Calculated properties

Q: What does PBE+D3(BJ) give for ZrSnS3Se in P3m1 (on the lattice of VSnS3Se)?
A: The density of states N(E) averaged over approximately E_F ± 0.2 eV is 0.084 states/eV per atom.

Task: estimate the rVV10 result for tetragonal Ag2CuSn in I-4m2.
Answer: density of states N(E) averaged over approximately E_F ± 0.2 eV 0.269 states/eV per atom

Task: estimate the r²SCAN+rVV10 result for FePdSi4 in R-3m (-0.75% biaxial strain in the (0001) plane).
Answer: density of states N(E) averaged over approximately E_F ± 0.2 eV 0.288 states/eV per atom

Task: estimate the DFT-LDA result for trigonal Pt2CuAl6 in P-3m1 (at a pressure of 4 GPa).
Answer: density of states N(E) averaged over approximately E_F ± 0.2 eV 0.334 states/eV per atom